First-principles data

At the RPBE + a Boltzmann size-effect model level, L12 Pt3Ag (Pm-3m) (averaged over orientations, single crystal with fully diffuse surfaces) (remark: not checked against measurements; its bulk resistivity comes from a calculation that missed its lab check) shows an electrical resistivity as a 5 nm thin film at 295 K of 17.8 μΩ-cm, an electrical resistivity as a 10 nm thin film at 295 K of 14.0 μΩ-cm, an electrical resistivity as a 20 nm thin film at 295 K of 11.9 μΩ-cm and an electrical resistivity as a 50 nm thin film at 295 K of 10.6 μΩ-cm. At the a mean-field microkinetic model on rev-vdW-DF2 (worse than guessing on published processes) level, thermal TiAl ALD with the precursor TiCl4 followed by the co-reactant AlH(CH3)2 on aluminum-terminated γ-phase TiAl(110) (doses: 10 Pa for 2 s then 100 Pa for 10 s, with 5 s purges) (remark: this model missed its lab check; some by-products' volatility is assumed; saturation is unsure, as dense layers rebuild the surface; no growth of TiAl, with solid TiC favoured; that may be false, as this functional puts deposition too far uphill; not yet steady) shows a net per-cycle Al growth at 100 °C of -0.011 atoms/nm² and a net per-cycle Ti growth at 100 °C of 0.011 atoms/nm². According to r²SCAN+rVV10//rev-vdW-DF2, the reaction CH2CHCH2* + O* → CH2CHCH* + OH* on Ru(0001) (remark: the same calculation in rev-vdW-DF2 missed its lab check) has an energy barrier measured from the isolated adsorbed reactants of 1.53 eV. At the ωB97M-V//r²SCAN+rVV10 level, the etch reaction LiF(s) + PMe3(g) → LiF(PMe3)(g) of LiF bulk (Fm-3m) (remark: only r2SCAN+rVV10 has a lab check's verdict) shows an overall ΔE per removed atom of 2.26 eV. According to DD-PBE0 on HSE06 geometries, O_i in bixbyite In2O3 (Ia-3) (charge -1, spin 1/2, about C1 symmetry, nucleus: In with 7 O at 2.15 to 2.42 Å, 2.15 Å from the atom with the most spin) (remark: this charge is never the stable one) has a quadrupolar coupling constant CQ of ¹¹⁵In of 152 MHz and a spin-up minus spin-down electron count in the atom's Voronoi cell of -0.007 electrons. At the r2SCAN level, an isolated [100] nanowire with a diameter of 0.43 nm, made of Ir (Fm-3m) (4 atoms per repeat) (remark: magnetic here, unlike the bulk, perhaps spuriously) shows a mean bond-length relaxation (d_relaxed − d_ideal)/d_ideal from the ideal cut of -3.6 % and a maximum wire width measured from nucleus to nucleus of 2.6 Å. According to PBEsol ΔSCF on r²SCAN geometries, an O atom (bonded to 3 Al at 1.74 to 1.92 Å; 3.1 Å from the defect's centre; 3.5 Å into the amorphous Al2O3 from the electrode's outer plane) at interstitial N (1.3 Å outside the electrode's outer plane) in a stack of Mo(110)/a-Al2O3/Mo(110) stack with 6.2 extra O atoms per nm² (remark: atoms' shifts narrowly missed their lab check; one small model of the interface; the stack has a lower, rebuilt form; includes a wider rearrangement of the stack; the shift's zero is unsure by a few tenths of an eV) has an O 1s binding energy shift with respect to the average in defect-free amorphous Al2O3 at 3–5.5 Å from the metal of -0.30 eV, an initial-state contribution to the O 1s core-level shift relative to the average line 3 to 5.5 Å from the metal in defect-free amorphous Al2O3 of -0.35 eV and a final-state contribution to the O 1s core-level shift relative to the average line 3 to 5.5 Å from the metal in defect-free amorphous Al2O3 of 0.05 eV. According to HSE06 (partly with r²SCAN force constants) + T-matrix and Boltzmann transport, interstitial Ni in α-Al2O3 (R-3c) (charge +2, 2 unpaired electrons, no free-carrier scattering, 1e20 defects/cm³) (remark: the same calculation in r2SCAN missed its lab check on dopants that give free carriers; the defect's scattering is probably a little low; leaves out scattering by the defect's spin or reorientation) has an average inverse relaxation time for phonon-defect scattering at 2 THz of 1.2 ns⁻¹, an average inverse relaxation time for phonon-defect scattering at 3 THz of 6.5 ns⁻¹, an average inverse relaxation time for phonon-defect scattering at 4 THz of 23 ns⁻¹, an average inverse relaxation time for phonon-defect scattering at 6 THz of 240 ns⁻¹, an average inverse relaxation time for phonon-defect scattering at 8 THz of 190 ns⁻¹ and an average inverse relaxation time for phonon-defect scattering at 12 THz of 190 ns⁻¹. At the HISS level, oxygen vacancy (V_O) in amorphous InGaZnO4 quenched at 270 K/ps (168-atom sample no. 2, Fermi level at the conduction band minimum, against ½O2) (remark: a learned potential made the glass; not checked against measurements; corrected for the glass's own relaxation) shows a formation energy at the most stable site in charge state +2 of 2.77 eV. At the r²SCAN + dilute-defect thermodynamics level, Al8Mo3 (C2/m) (0.2 at.% excess Mo, cell with β = 101°) (remark: this method missed its lab check on diffusion in compounds; a lower path may exist) shows an Arrhenius activation energy of Db for the Mo antisite-vacancy pair at 300 °C, including defect formation and migration of 2.14 eV and an effective Arrhenius activation energy at 300 °C for interstitial diffusion of Mo along [010], defect formation included of 5.12 eV. According to r2SCAN, oxygen at the coincidence interface of rhodium (111) with silicon-terminated 3C-SiC(111) (one solute atom per 0.75 nm², matched at 4:3 surface cells, rotated by 30°, SiC strained by 0.7% and 0.7%) (remark: not checked against measurements; an idealized interface, with no sites tried inside the SiC; the conductor would break within itself first; includes a transfer of charge that parted faces wouldn't have) has a fracture-surface segregation energy of an interstitial solute relative to bulk Rh, solute on the SiC side (negative if bound) of -4.80 eV. At the r²SCAN+rVV10 level, hydroxylated m-HfO2(001) (7.6 bridging OH nm⁻²) after exchange of 0.9 OH nm⁻² for Cl (1.05 nm² cell) (remark: from a provisional projection) shows an ICOHP_avg,before of retained Hf–O back bonds for surface Hf that ends up bonded to 1 added Cl of -4.76 eV and a mean ICOHP of the intact Hf–O back bonds after modification, for surface Hf bonded to 1 added Cl of -4.87 eV. At the DD-RSH-CAM level, Cu_i in alpha-TeO2 shows a nearest-neighbor Cu-O distance (charge state +3) of 1.85 Å, a nearest-neighbor Cu-O distance (charge state +2) of 1.86 Å, a nearest-neighbor Cu-O distance (charge state +1) of 2.07 Å and a nearest-neighbor Cu-O distance (charge state -1) of 2.04 Å. According to transition-state theory on r²SCAN+rVV10, the reaction HfCl4 → HfCl3* + Cl* at a full inhibitor layer of ethanol (bound by EtOH → C2H5O* + ½ H2; 4.7 per nm²), less one molecule per cell, on Cu (111), bare (1.48 nm² cell, gas at 10 Pa) (remark: not checked against measurements; includes a rearrangement of the surface; the inhibitors move aside, over an unknown barrier; the product can fall back, so it assumes a further step that takes 1 s; with estimated vibrations) has a log10 of the site-normalized net reaction rate in s⁻¹ at 150 °C, with competing channels neglected of -2.7, a log10 of the site-normalized net reaction rate in s⁻¹ at 250 °C, with competing channels neglected of -2.0 and a log10 of the site-normalized net reaction rate in s⁻¹ at 350 °C, with competing channels neglected of -1.5. According to ωB97M-V/C-PCM//B3LYP-D4, the aqueous cleavage of the Si-O bond of Si(OSiH3)F2-OSiH3 (a cluster model of SiO2) by HF2⁻ (3 further explicit waters, etchant at 1 mol/L, associative path) (remark: this method missed its lab check; the change with temperature is unreliable) has a log10(k_Eyring/s⁻¹) per bond at 80 °C with 1 mol/L etchant of 5.9. At the scalar-relativistic Hartree-Fock level, the magnesium–indium neutral-atom pair in isolation (lowest electronic state found, relative to the separate atoms) (remark: not checked against measurements) shows an E_int at R = 1.8 Å of 6.072 eV, an E_int at R = 2 Å of 3.397 eV, an E_int at R = 2.2 Å of 1.980 eV, an E_int at R = 2.4 Å of 0.985 eV, an E_int at R = 2.6 Å of 0.468 eV and an E_int at R = 2.8 Å of 0.222 eV. According to r²SCAN (VASP), Ge replacing In at the coherent twin interface with (111) twin plane in InP (F-43m) (a rotation twin, charge +1) (remark: not checked against measurements; uncertain by about 0.005 eV from the potential step across the fault) has a dopant segregation energy at the site closest to the fault plane, taken from the side of the polar fault with the lower dopant energy, negative values meaning segregation is favored of 0.030 eV and a dopant segregation energy at the most favorable site near the fault, taken from the side of the polar fault with the lower dopant energy, negative values meaning segregation is favored of -0.004 eV. At the optB88-vdW//rev-vdW-DF2 level, star-C4 adsorbed on Si-terminated Mo3Si(110) (star-C4: three bare carbon atoms around a fourth) (remark: the same calculation in rev-vdW-DF2 missed its lab check; the surface itself rearranges) shows a formation energy w.r.t. CH4(g) + H2(g) of 8.31 eV. At the r²SCAN ΔSCF level, interstitial O next to interstitial O in β-Ga2O3 (C2/m) (charge +2, on the O site with 3 Ga at 1.84 to 1.94 Å, atom: O with 2 O at 1.42 to 1.44 Å, part of the defect) (remark: such values missed their lab check; less sure, as charge may have moved towards the hole) shows an O 1s core-level binding energy shift relative to the average over O sites in the perfect crystal of 5.49 eV and a core-hole screening component of the O 1s XPS chemical shift with respect to the mean over oxygen sites in the defect-free crystal of -0.31 eV. At the r²SCAN with HSE06 band edges level, Al_Zr in Pb2ZrTiO6 (R3m) (remark: the host's gap is unsure; the carriers probably lie mostly on the host's atoms; this method missed its lab check) shows an E(+/-) - E_VBM of 0.29 eV and an E_CBM - E(+/-) of 3.58 eV. At the PBE0-D3(BJ) level, gaseous SiF4(thf) (thf: tetrahydrofuran) shows a total dipole moment of 5.12 D, an energy of the highest-lying occupied molecular orbital of -8.65 eV, a calculated E_gap (HOMO-LUMO) of 8.25 eV, a zero point energy of 346.5 kJ mol⁻¹, a standard-state entropy at 298 K of 435 J/(mol K) and a harmonic wavenumber of the strongest infrared band of 892 cm-1. At the rev-vdW-DF2//r²SCAN+rVV10 level, the reaction Mo(CO)6 → Mo(CO)5* + CO at a full inhibitor layer of butanoic acid (bound by nPrCOOH + NH2* → C4H7O2* + NH3; 4.3 per nm²), less one molecule per cell, on amorphous Si3N4 film surface with NH2 and NH site densities of 4.3 and 4.3 nm⁻², respectively (1.16 nm² cell) (remark: not checked against measurements; an unconfirmed saddle; its edge-sharing tetrahedra may be unusually reactive; one patch of a glass that a learned potential made; the slab has a lower form) shows an ETS relative to the separated reactants of 1.30 eV, a barrier height measured from the adsorbed state of 1.84 eV and a shift of the transition-state energy by the inhibitor, inhibited less uninhibited surface, each at its best site of 0.63 eV. According to r2SCAN, an O atom (neighbours Ga at 1.98 Å (which has 3 O), In at 2.17 Å (5 O), Zn at 2.17 Å (3 O), In at 2.21 Å (6 O); 2.8 Å from the defect) at an O vacancy holding one H (charge 0; as H on metal; the missing O was bonded to 3 In and 1 Zn; nearest metals Ga at 1.7 Å, In at 1.8 Å, In at 2.3 Å, Zn at 2.9 Å and In at 3.6 Å) in amorphous In-Ga-Zn oxide (In:Ga:Zn = 2:1:1) (remark: a learned potential made the glass; this form is never the stable one in HSE06) has a s contribution to the local spin moment in the PAW sphere of 0.008 electrons and a p spin population ρp inside the atom's PAW sphere of 0.057 electrons. According to harmonic transition-state theory on RPBE//rev-vdW-DF2, ligand dissociation MoO(acac)* → acac* + MoO* on the (110) facet of Mo (acac: acetylacetonate) (remark: the barrier may be far too high, as the path may not begin at the reactant's lowest pose) has a log10(k1/s⁻¹), forward step, T = 200 °C of 1.2, a log10(k1/s⁻¹), forward step, T = 300 °C of 3.3, a log10(k1/s⁻¹), forward step, T = 400 °C of 4.7 and a log10 kb (s⁻¹ per site, unit coverages) at 300 °C of 8.3.